Calculated properties

With r²SCAN+U, we obtain for trigonal MnCdTeO6 (space group P-31c) a mean atomic volume of 12 Å3/atom.